Calculated properties

DD-r2SCANH with spin-orbit coupling predicts that HgGa2SnP4 (space group I-4, No. 82) has a theoretical energy gap of 1.29 eV.
r2SCAN+rVV10 predicts that the (103) face of TaO(BO3) (space group Imma, No. 74) has a surface energy σ of 0.83 J/m2.